Task: estimate the a mean-field microkinetic model on r2SCAN+rVV10//rev-vdW-DF2 (worse than guessing on published processes) result for AB-type thermal ALD of Rh on Rh(111) (A = RhH(CO)₄, B = 1,3-cyclohexadiene) (doses: 10 Pa for 2 s then 100 Pa for 10 s, with 5 s purges, chd: 1,3-cyclohexadiene) (remark: this model missed its lab check; the model has no sink for the precursor's carbon, so any that stays limits growth; the slab's lower magnetic state isn't used; unlimited, CVD-like growth from an endless supply of gas, with solid C favoured).
Answer: net growth per cycle of rhodium at a deposition temperature of 200 °C 580 atoms/nm², net growth per cycle of rhodium at a deposition temperature of 300 °C 38000 atoms/nm² and net growth per cycle of rhodium at a deposition temperature of 400 °C 140000 atoms/nm²

Task: estimate the DFT-r2SCAN result for an O atom (neighbours Ga at 1.91 Å (which has 5 O), In at 2.09 Å (4 O), In at 2.13 Å (5 O); 3.06 Å from the defect) at an O vacancy (charge 0; the missing O was bonded to 2 In and 1 Ga; nearest metals In at 1.8 Å, In at 2.3 Å, Ga at 3.0 Å, Ga at 3.1 Å and Ga at 3.3 Å) in amorphous In-Ga oxide (In:Ga = 1:1) (remark: not checked against measurements; a learned potential made the glass; with the core hole its sign may differ).
Answer: initial-state chemical shift of the O 1s binding energy from its mean in the defect-free film -0.30 eV and initial-state oxygen 1s core-electron binding energy minus that of the same atom without the defect -0.33 eV

Q: What does harmonic transition-state theory on rev-vdW-DF2 give for the surface reaction Si₂H₆(ad) → SiH₃SiH₂(ad) + H(ad) on the Si termination of C54-TiSi₂(111) in the presence of 8.8 preadsorbed Br atoms per nm² (cell cross-section 1.36 nm^2) (remark: this method missed its lab check on clean surfaces' barriers; the layer has a lower arrangement that the search missed; the surface itself rearranges; the search may have missed a lower arrangement of the layer; may include a further rebuilding of the surface; the layer is metastable)?
A: The log10 of the reactive sticking coefficient at 300 °C, neglecting site blocking by the layer is -12.8.

Q: What does r2SCAN+rVV10 give for a free-standing (112) film of 4 cation layers cut from tetragonal (P42/nmc) ZrO2 (indexed on a 3.6 × 3.6 × 5.2 Å cell, bare) (remark: not checked against measurements; the film left that phase as it relaxed, and what it became depends on the search)?
A: The half the slab's total excess 2D stress along the 5.08 Å lattice vector (tensile positive) is -6.36 N/m, the surface excess stress per side of the slab, at right angles to the 5.08 Å cell axis (negative if compressive) is 7.46 N/m and the magnitude of the shear component of the excess stress per face along the 5.08 Å axis is 0.03 N/m.

Task: estimate the DFT-PBEsol result for the band of the torsion of OH bonded to Ga (one mode per cell) at the reacting site after the step H2O(g) → OH* + H* (at two bonded surface atoms (bare Ga and bare N)) on clean GaN(10-10) (supercell cross-section 1.3 nm²) (remark: the product may have lower forms).
Answer: harmonic normal-mode frequency 456 1/cm

Q: What does RPBE give for Ru migration by the vacancy mechanism in Ta (Im-3m) (path: the lowest for long-range travel, on Ta's site, paired with a vacancy of Ta) (remark: the same calculation in PBEsol missed its lab check)?
A: The lowest principal component of the activation elastic dipole tensor, transition state minus the orientation average of the ground state (positive if the crystal expands) is 1.3 eV, the intermediate principal component of the activation elastic dipole, saddle point minus orientation-averaged ground state (positive if it expands the crystal) is 2.8 eV and the highest principal value of the activation elastic dipole tensor (saddle point minus orientation-averaged ground state, positive for expansion) is 2.8 eV.

Task: estimate the ωB97M-V//ωB97X-D3(BJ) result for the gas-phase dissociative ionization e⁻ + AlCl2(StBu) → AlCl(StBu)⁺ (rearranged) + Cl + 2 e⁻ (remark: not checked against measurements).
Answer: thermodynamic threshold (T = 0 K) 11.57 eV

Task: estimate the rev-vdW-DF2//r2SCAN+rVV10 result for MoOCl4 adsorbed on amorphous Si₂N₂O with surface coverages of 1.7 nm⁻² for NH₂, 3.4 nm⁻² for OH and 3.4 nm⁻² for NH (simulation cell cross-section 1.18 nm²) (remark: not checked against measurements; one patch of a glass that a learned potential made; the slab has a lower form).
Answer: molecular adsorption energy (negative if bound) -0.97 eV

Task: estimate the unimolecular rate theory on ωB97M-V//PBE0-D3(BJ) result for gaseous PtI2 (10 Pa in 100 Pa of N2) (remark: this method missed its lab check on main-group rates; spin-orbit coupling is treated only roughly; the program warned about an electronic state).
Answer: log10(k_max / s⁻¹) for total one-step unimolecular decomposition at 100 °C, with k_max an upper bound -17.6, log10(k_max / s⁻¹) for total one-step unimolecular decomposition at 200 °C, with k_max an upper bound -11.8, log10(k_max / s⁻¹) for total one-step unimolecular decomposition at 300 °C, with k_max an upper bound -8.0, log10(k_max / s⁻¹) for total one-step unimolecular decomposition at 400 °C, with k_max an upper bound -5.5 and minimum possible temperature for the overall single-step unimolecular decomposition rate to reach 0.01 s⁻¹ 610 °C

Task: estimate the harmonic transition-state theory on rev-vdW-DF2 result for the elementary step CH₃CH(CH₃)NH* + * → CH₃CH(CH₃)N* + H* on NiSi₂(111) with Si termination (remark: this method missed its lab check on barriers).
Answer: log10(k_f/s⁻¹) at 200 °C -3.7, log10(k_f/s⁻¹) at 300 °C -0.9, log10(k_f/s⁻¹) at 400 °C 1.1 and log₁₀(k_−1/s⁻¹), reverse step, per site with θ = 1 for each reacting adsorbate, T = 300 °C 7.5

Task: estimate the HSE06 + Boltzmann transport with a constant mean free path result for hexagonal Laves phase Ru₂Sc (DFT-r2SCAN optimised crystal structure) (remark: the same calculation in r2SCAN missed its lab check; so anisotropic that a polycrystal's value can lie far from the mean).
Answer: apparent charge-carrier density from the modulus of the mean Hall constant at 295 K 9.52 ×10²² cm⁻³ and Hall-effect mobility at 295 K per nm of carrier mean free path 0.595 cm² V⁻¹ s⁻¹

Q: What does ωB97M-V/SMD//B3LYP-D4 with no outer waters give for [VO(O₂)₂(H₂O)]− in water (roughly pentagonal pyramidal, singlet, ligand bound by 4 O; ligand, in any protonation state: peroxide)?
A: The lowest Wiberg bond order from V to the ligand's O is 0.67, the highest Wiberg bond order from V to the ligand's O is 0.72, the WBI(V–O_oxo) is 1.89 and the V–OH₂ bond order (Wiberg) is 0.28.

Task: estimate the PBE0-D3(BJ)//ωB97X-D3(BJ) result for electron-attachment-induced CF₃ loss from gas-phase Si(CF₃)₄ giving Si(CF₃)₃⁻ (remark: not checked against measurements).
Answer: thermodynamic threshold (T = 0 K) -0.07 eV

Task: estimate the HSE06 on r2SCAN geometries result for an O atom (bonded to 1 In, 2 Ga and 1 Zn; 2.64 Å from the defect) at an O vacancy holding two H (charge 0; as two H on metals; the missing O was bonded to 1 In, 1 Ga and 1 Zn; nearest metals Ga at 1.9 Å, Zn at 2.3 Å, In at 2.5 Å, Ga at 2.8 Å and Ga at 3.1 Å) in amorphous InGaZnO4 (remark: such values missed their lab check; a learned potential made the glass; includes a lasting rearrangement of the glass).
Answer: oxygen-17 quadrupolar coupling C_Q 2.91 MHz

Task: estimate the DD-r2SCAN result for F in an interstitial position in zinc-blende SiGe (No. 216) (alloy with ordered site occupancy, spin-only moment 0 μ_B at charge state +1, 1 μ_B at charge state 0) (remark: the same atoms are lower as another defect; one charge is never the lowest (negative U); such values missed their lab check).
Answer: ΔE_rel at q = +1, initial geometry q = 0 0.31 eV, Huang–Rhys factor on the q = +1 potential energy surface, starting from the q = 0 structure 15, effective mode energy in charge state +1, one-dimensional +1/0 configuration coordinate 21 meV, ΔE_rel at q = 0, initial geometry q = +1 0.20 eV, Huang–Rhys factor on the q = 0 potential energy surface, starting from the q = +1 structure 12 and effective mode energy in charge state 0, one-dimensional +1/0 configuration coordinate 16 meV

Task: estimate the HSE06 ΔSCF result for a Si atom (bonded to 1 O at 1.68 Å and 3 Si at 2.36 to 2.39 Å; 1.7 Å from the defect's centre; 2.5 Å into the Si from the interface) at a regular Si-Si bond with added 2 H (charge 0; 1.3 Å into the Si from the interface) in a stack of SiO2 on Si(001) (model 2) (remark: atoms' shifts narrowly missed their lab check; one small model of the interface; atoms move off their sites; the named bond stays whole, and another breaks; the frozen core made Si's shifts 12% too large in test molecules).
Answer: ΔBE (Si 2p, same atom, with defect minus without) -0.05 eV